r²SCAN with hybrid band edges run on interface between Hf0.7Mg0.3O1.46N0.16 and gallium nitride (remark: a learned potential made the glass) finished: hole barrier = 0.573 eV
r²SCAN+rVV10 run on calcium scandate (001) with a silver(100) overlayer finished: shortest distance across = 2.20 Å, interface dipole = 0.84 eV
r²SCAN with HSE06 band edges run on dinickel germanide deposited on boron arsenide (001) (remark: this method failed a lab check: a barrier's change between two contacts on one III–V crystal; this method failed a lab check: a barrier's change between two nitrides or other such compounds on Si or Ge) finished: electron barrier = 1.41 eV, hole barrier = 0.35 eV
r²SCAN with HSE06 band edges run on LaZn4 on 6H-SiC(000-1) (remark: this method failed its lab check) finished: electron barrier = 1.75 eV, hole barrier = 1.16 eV
r²SCAN+rVV10 run on rhombohedral molybdenum disulfide (0001) with a hafnium digermanide (010) overlayer (remark: this method failed a lab check: work of separation) finished: work of separation = 1.16 J/m²
dielectric-dependent PBE0 run on amorphous Tm2O3 on 4H-SiC (remark: a learned potential made the glass; 4f levels left out) finished: theoretical insulator gap = 5.660 eV
HSE06+SOC run on ZnTe0.3125Se0.6875/Sn0.125Ge0.875 heterostructure on AlAs0.8125Sb0.1875(110) finished: hole barrier from the first layer into the second = -1.222 eV, theoretical first layer's gap = 1.869 eV, theoretical second layer's gap = 0.272 eV
r²SCAN+rVV10 run on CuPd(110) on NiSi(011) (MnP structure) finished: spacing = 1.60 Å
HSE06+SOC run on Ga0.0625Al0.9375N/In0.125Al0.625Ga0.25N heterostructure on AlN(10−10) (remark: this method failed a lab check: barrier for holes) finished: hole barrier from the first layer into the second = -0.554 eV
hybrid DFT (HSE06) run on In in place of Si at the interface of C54-TiSi2(311) on Si(111), 1.3×10¹⁴ per cm² (remark: an idealized interface; the same calculation in r2SCAN failed its lab check) finished: shift of the electron barrier (doped less clean) = 0.08 eV
r²SCAN+rVV10 with HSE06 band edges run on germanium selenide (001)/triclinic HZO(001) [baddeleyite (001)] heterointerface finished: valence offset (film less substrate) = 3.42 eV, conduction offset (film less substrate) = -0.62 eV
r²SCAN+rVV10 run on R-3 YI3(0001) on R-3m SrUO4(01-12) finished: work of separation = 0.25 J/m², shortest distance across = 3.23 Å, interface dipole = -0.20 eV